Calculated properties

[ZnBr2(H2O)2]⁰(aq), tetrahedrally coordinated, S = 0 state
functional: B3LYP-D4/C-PCM with 12 explicit outer waters
remark: a structure keeps a stray imaginary mode
⟨d(Zn–Br)⟩: 2.420 Å
mean Zn–O(aqua) distance: 2.033 Å
hydrogen-bond number N_HB (donor: solute, acceptor: outer waters): 4
number of solute–outer water hydrogen bonds with the solute as acceptor: 3